Calculated properties

| compound | space group | case | method | result |
|---|---|---|---|---|
| InCu2SeS2 | Cc | - | r2SCAN+rVV10 | D(E) averaged from about 0.4 eV below to about 0.4 eV above EF 0.475 states/eV per atom |
| AuAl8 | I4/mmm | (001) surface, 4.0 Å film | SevenNet-l3i5 (machine-learned potential) | surface energy 0.77 J/m² |